DFT results

With LDA, we obtain for Ba2PbF6 (Immm) a calculated minimum vertical band gap of 5.093 eV.
Calculations on Sc3Zn9Al2 (C2/m) with r2SCAN yield a DOS within ~0.4 eV of EF of 0.411 states/eV per atom.